Within HSE, Si on La's site next to Y on La's site in hexagonal La2O3 in P-3m1 (charge 0, spin 1/2, about Cs symmetry, nucleus: La with 7 O at 2.37 to 2.83 Å, 5.2 Å from the atom with the most spin) (remark: this charge is never the stable one; the isotropic part lacks core polarization) is found to have a ¹³⁹La isotropic hyperfine coupling constant of -8.00 MHz and an anisotropic HF constant b of ¹³⁹La (defined by A∥ = a + 2b) of 3.27 MHz.